[scalar-relativistic PBE0] P + Ta system (two neutral atoms in free space), lowest-energy electronic solution found, head-on encounter, energy as E_CM (remark: not checked against measurements): apsis of the collision at 1000 eV = 0.569 Å, apsis of the collision at 3000 eV = 0.4002 Å
[scalar-relativistic r2SCAN] Co + In system (two neutral atoms in free space), lowest-energy electronic solution found, head-on encounter, energy as E_CM (remark: not checked against measurements; r2SCAN's free Co atom has a configuration that isn't the lowest in CCSD(T)): apsis of the collision at 1 eV = 1.905 Å, apsis of the collision at 3 eV = 1.791 Å, apsis of the collision at 10 eV = 1.591 Å, apsis of the collision at 30 eV = 1.361 Å, apsis of the collision at 100 eV = 1.094 Å
[scalar-relativistic MP2] Ni + Tc system (two neutral atoms in free space), lowest-energy electronic solution found, head-on encounter, energy as E_CM (remark: not checked against measurements; less sure, as one determinant describes the pair poorly): apsis of the collision at 100 eV = 1.015 Å, apsis of the collision at 300 eV = 0.805 Å
[scalar-relativistic Hartree-Fock] an isolated pair of neutral Y and Ta atoms, lowest electronic state found, head-on collision, by centre-of-mass energy (remark: not checked against measurements; lacks spin-orbit coupling, which matters here): apsis of the collision at 3 eV = 2.025 Å, apsis of the collision at 10 eV = 1.728 Å, apsis of the collision at 30 eV = 1.473 Å, apsis of the collision at 100 eV = 1.187 Å
[scalar-relativistic CCSD(T)] Fe + Tl system (two neutral atoms in free space), lowest-energy electronic solution found, head-on encounter, energy as E_CM (remark: not checked against measurements; less sure, as one determinant describes the pair poorly): apsis of the collision at 300 eV = 0.890 Å
[scalar-relativistic CCSD(T)] an isolated pair of neutral Ge and Hf atoms, lowest electronic state found, head-on collision, by centre-of-mass energy (remark: not checked against measurements; lacks spin-orbit coupling, which matters here; less sure, as one determinant describes the pair poorly): apsis of the collision at 1 eV = 1.885 Å, apsis of the collision at 3 eV = 1.798 Å, apsis of the collision at 10 eV = 1.618 Å
[scalar-relativistic LDA] Co + Sb system (two neutral atoms in free space), lowest-energy electronic solution found, head-on encounter, energy as E_CM (remark: not checked against measurements): apsis of the collision at 1000 eV = 0.617 Å, apsis of the collision at 3000 eV = 0.4452 Å
[scalar-relativistic PBE0] Sr + La system (two neutral atoms in free space), lowest-energy electronic solution found, head-on encounter, energy as E_CM (remark: not checked against measurements): apsis of the collision at 1 eV = 2.468 Å, apsis of the collision at 3 eV = 2.210 Å, apsis of the collision at 10 eV = 1.901 Å, apsis of the collision at 30 eV = 1.601 Å, apsis of the collision at 100 eV = 1.265 Å, apsis of the collision at 300 eV = 0.970 Å
[scalar-relativistic ωB97M-V] Sc + Y system (two neutral atoms in free space), lowest-energy electronic solution found, head-on encounter, energy as E_CM (remark: not checked against measurements): apsis of the collision at 1000 eV = 0.565 Å, apsis of the collision at 3000 eV = 0.3879 Å
[scalar-relativistic ωB97M-V] Re + Pt system (two neutral atoms in free space), lowest-energy electronic solution found, head-on encounter, energy as E_CM (remark: not checked against measurements; lacks spin-orbit coupling, which matters here): apsis of the collision at 1 eV = 1.892 Å, apsis of the collision at 3 eV = 1.822 Å, apsis of the collision at 10 eV = 1.661 Å, apsis of the collision at 30 eV = 1.465 Å, apsis of the collision at 100 eV = 1.227 Å, apsis of the collision at 300 eV = 1.003 Å
[scalar-relativistic r2SCAN] Ga + Br system (two neutral atoms in free space), lowest-energy electronic solution found, head-on encounter, energy as E_CM (remark: not checked against measurements): apsis of the collision at 1000 eV = 0.595 Å, apsis of the collision at 3000 eV = 0.4141 Å
[scalar-relativistic PBE0] Cs + Hg system (two neutral atoms in free space), lowest-energy electronic solution found, head-on encounter, energy as E_CM (remark: not checked against measurements): apsis of the collision at 1 eV = 2.808 Å, apsis of the collision at 3 eV = 2.386 Å, apsis of the collision at 10 eV = 1.969 Å, apsis of the collision at 30 eV = 1.635 Å, apsis of the collision at 100 eV = 1.310 Å, apsis of the collision at 300 eV = 1.048 Å
[scalar-relativistic PBE0] Ar + K system (two neutral atoms in free space), lowest-energy electronic solution found, head-on encounter, energy as E_CM (remark: not checked against measurements): apsis of the collision at 1 eV = 2.383 Å, apsis of the collision at 3 eV = 2.069 Å, apsis of the collision at 10 eV = 1.715 Å, apsis of the collision at 30 eV = 1.369 Å, apsis of the collision at 100 eV = 0.988 Å, apsis of the collision at 300 eV = 0.724 Å
[scalar-relativistic ωB97M-V] F + I system (two neutral atoms in free space), lowest-energy electronic solution found, head-on encounter, energy as E_CM (remark: not checked against measurements): apsis of the collision at 1 eV = 1.515 Å, apsis of the collision at 3 eV = 1.456 Å, apsis of the collision at 10 eV = 1.331 Å, apsis of the collision at 30 eV = 1.165 Å, apsis of the collision at 100 eV = 0.946 Å, apsis of the collision at 300 eV = 0.717 Å
[scalar-relativistic LDA] Au + Hg system (two neutral atoms in free space), lowest-energy electronic solution found, head-on encounter, energy as E_CM (remark: not checked against measurements): apsis of the collision at 1 eV = 2.103 Å, apsis of the collision at 3 eV = 1.993 Å, apsis of the collision at 10 eV = 1.802 Å, apsis of the collision at 30 eV = 1.580 Å, apsis of the collision at 100 eV = 1.305 Å, apsis of the collision at 300 eV = 1.050 Å
[scalar-relativistic Hartree-Fock] V + Pb system (two neutral atoms in free space), lowest-energy electronic solution found, head-on encounter, energy as E_CM (remark: not checked against measurements): apsis of the collision at 300 eV = 0.899 Å, apsis of the collision at 1000 eV = 0.655 Å, apsis of the collision at 3000 eV = 0.4688 Å
[scalar-relativistic r2SCAN] Ti + Sr system (two neutral atoms in free space), lowest-energy electronic solution found, head-on encounter, energy as E_CM (remark: not checked against measurements; r2SCAN's free Ti atom has a configuration that isn't the lowest in CCSD(T)): apsis of the collision at 1 eV = 2.123 Å, apsis of the collision at 3 eV = 1.905 Å, apsis of the collision at 10 eV = 1.620 Å, apsis of the collision at 30 eV = 1.353 Å, apsis of the collision at 100 eV = 1.060 Å, apsis of the collision at 300 eV = 0.813 Å
[scalar-relativistic r2SCAN] an isolated pair of neutral S and Sb atoms, lowest electronic state found, head-on collision, by centre-of-mass energy (remark: not checked against measurements): apsis of the collision at 1000 eV = 0.576 Å, apsis of the collision at 3000 eV = 0.3881 Å
[scalar-relativistic MP2] Ar + Sc system (two neutral atoms in free space), lowest-energy electronic solution found, head-on encounter, energy as E_CM (remark: not checked against measurements): apsis of the collision at 1 eV = 2.299 Å, apsis of the collision at 3 eV = 1.962 Å, apsis of the collision at 10 eV = 1.624 Å, apsis of the collision at 30 eV = 1.307 Å, apsis of the collision at 100 eV = 0.964 Å, apsis of the collision at 300 eV = 0.720 Å
[scalar-relativistic Hartree-Fock] an isolated pair of neutral Tc and Hf atoms, lowest electronic state found, head-on collision, by centre-of-mass energy (remark: not checked against measurements): apsis of the collision at 300 eV = 0.934 Å, apsis of the collision at 1000 eV = 0.706 Å, apsis of the collision at 3000 eV = 0.522 Å
[scalar-relativistic r2SCAN] an isolated pair of neutral K and Ti atoms, lowest electronic state found, head-on collision, by centre-of-mass energy (remark: not checked against measurements; r2SCAN's free Ti atom has a configuration that isn't the lowest in CCSD(T)): apsis of the collision at 1 eV = 2.141 Å, apsis of the collision at 3 eV = 1.860 Å, apsis of the collision at 10 eV = 1.554 Å, apsis of the collision at 30 eV = 1.269 Å, apsis of the collision at 100 eV = 0.951 Å, apsis of the collision at 300 eV = 0.715 Å
[scalar-relativistic LDA] an isolated pair of neutral Sc and Ru atoms, lowest electronic state found, head-on collision, by centre-of-mass energy (remark: not checked against measurements): apsis of the collision at 1000 eV = 0.581 Å, apsis of the collision at 3000 eV = 0.3992 Å
[scalar-relativistic ωB97M-V] N + Sc system (two neutral atoms in free space), lowest-energy electronic solution found, head-on encounter, energy as E_CM (remark: not checked against measurements; the basis may hold a barely bound electron too tightly): apsis of the collision at 300 eV = 0.544 Å
[scalar-relativistic ωB97M-V] an isolated pair of neutral Y and Cs atoms, lowest electronic state found, head-on collision, by centre-of-mass energy (remark: not checked against measurements): apsis of the collision at 1 eV = 2.603 Å, apsis of the collision at 3 eV = 2.316 Å, apsis of the collision at 10 eV = 1.974 Å, apsis of the collision at 30 eV = 1.645 Å, apsis of the collision at 100 eV = 1.290 Å, apsis of the collision at 300 eV = 0.980 Å
[scalar-relativistic CCSD(T)] Mo + Tc system (two neutral atoms in free space), lowest-energy electronic solution found, head-on encounter, energy as E_CM (remark: not checked against measurements; less sure, as one determinant describes the pair poorly): apsis of the collision at 1 eV = 1.627 Å, apsis of the collision at 3 eV = 1.575 Å
[scalar-relativistic ωB97M-V] K + Y system (two neutral atoms in free space), lowest-energy electronic solution found, head-on encounter, energy as E_CM (remark: not checked against measurements): apsis of the collision at 1000 eV = 0.554 Å, apsis of the collision at 3000 eV = 0.3794 Å
[scalar-relativistic MP2] an isolated pair of neutral Ag and Cs atoms, lowest electronic state found, head-on collision, by centre-of-mass energy (remark: not checked against measurements): apsis of the collision at 1 eV = 2.207 Å, apsis of the collision at 3 eV = 2.042 Å, apsis of the collision at 10 eV = 1.786 Å, apsis of the collision at 30 eV = 1.525 Å, apsis of the collision at 100 eV = 1.238 Å, apsis of the collision at 300 eV = 0.993 Å
[scalar-relativistic PBE0] an isolated pair of neutral Tc and Pd atoms, lowest electronic state found, head-on collision, by centre-of-mass energy (remark: not checked against measurements): apsis of the collision at 1000 eV = 0.690 Å, apsis of the collision at 3000 eV = 0.4909 Å
[scalar-relativistic PBE0] an isolated pair of neutral Ar and Br atoms, lowest electronic state found, head-on collision, by centre-of-mass energy (remark: not checked against measurements): apsis of the collision at 1 eV = 2.306 Å, apsis of the collision at 3 eV = 2.021 Å, apsis of the collision at 10 eV = 1.682 Å, apsis of the collision at 30 eV = 1.359 Å, apsis of the collision at 100 eV = 1.054 Å, apsis of the collision at 300 eV = 0.779 Å
[scalar-relativistic r2SCAN] C + W system (two neutral atoms in free space), lowest-energy electronic solution found, head-on encounter, energy as E_CM (remark: not checked against measurements; lacks spin-orbit coupling, which matters here): apsis of the collision at 1 eV = 1.332 Å, apsis of the collision at 3 eV = 1.292 Å, apsis of the collision at 10 eV = 1.194 Å, apsis of the collision at 30 eV = 1.043 Å, apsis of the collision at 100 eV = 0.837 Å
[scalar-relativistic LDA] Pd + W system (two neutral atoms in free space), lowest-energy electronic solution found, head-on encounter, energy as E_CM (remark: not checked against measurements): apsis of the collision at 300 eV = 0.950 Å, apsis of the collision at 1000 eV = 0.724 Å, apsis of the collision at 3000 eV = 0.533 Å
[scalar-relativistic r2SCAN] Sr + Ag system (two neutral atoms in free space), lowest-energy electronic solution found, head-on encounter, energy as E_CM (remark: not checked against measurements): apsis of the collision at 1 eV = 2.115 Å, apsis of the collision at 3 eV = 1.957 Å, apsis of the collision at 10 eV = 1.703 Å, apsis of the collision at 30 eV = 1.441 Å, apsis of the collision at 100 eV = 1.155 Å, apsis of the collision at 300 eV = 0.917 Å